B3 aluminum arsenide, Zn_Al, net charge -1 e by r²SCAN -> Zn displacement from the ideal lattice site 0.00 Å
cubic BAs (space group F-43m), Zn on B's site, charge -1 by r²SCAN -> Zn displacement from the ideal lattice site 0.00 Å